Computed values

1. ferroelectric orthorhombic hafnium(IV) oxide, O self-interstitial adjacent to Ti incorporated on the Hf sublattice, charge +1, spin 1/2, about C1 symmetry, nucleus: O with 1 O at 1.31 Å, 1 Ti at 2.05 Å and 1 Hf at 2.25 Å, part of the defect, 1.31 Å from the atom with the most spin: PBEsol on HSE06 geometries (remark: this charge is never the stable one; the electron may be partly the host's own) a_iso(¹⁷O) -14.6 MHz, anisotropic ¹⁷O hyperfine coupling constant b (A∥ = a + 2b) -56.1 MHz, electric quadrupole interaction constant eQV_zz/h of O-17 -13.1 MHz, net spin within the atom's Voronoi cell 0.325 electrons
2. θ-Al2O3 [C2/m], N on O's site next to a vacancy of Al, charge -2, spin 1, on the Al site with 4 O at a mean 1.77 Å and the O site with 3 Al at a mean 1.83 Å, about Cs symmetry, nucleus: O with 4 Al at 1.80 to 2.03 Å, 2.68 Å from the atom with the most spin, mean of 2 alike: DD-PBE0 on HSE06 geometries a_iso(¹⁷O) -4.30 MHz, anisotropic ¹⁷O hyperfine coupling constant b (A∥ = a + 2b) -2.15 MHz, electric quadrupole interaction constant eQV_zz/h of O-17 -1.00 MHz, net spin within the atom's Voronoi cell 0.021 electrons
3. monoclinic zirconium(IV) oxide, F in an interstitial position adjacent to F incorporated on the O sublattice, charge +1, spin 1/2, on the O site with 3 Zr at a mean 2.09 Å, about C1 symmetry, nucleus: O with 1 F at 2.09 Å and 3 Zr at 2.16 to 2.29 Å, with the most spin: DFT-HSE06 a_iso(¹⁷O) -49.6 MHz, anisotropic ¹⁷O hyperfine coupling constant b (A∥ = a + 2b) -122 MHz, electric quadrupole interaction constant eQV_zz/h of O-17 -12.6 MHz, EFG asymmetry (V_xx − V_yy)/V_zz 0.14, net spin within the atom's Voronoi cell 0.785 electrons, s contribution to the site's PAW-sphere spin magnetisation 0.012 electrons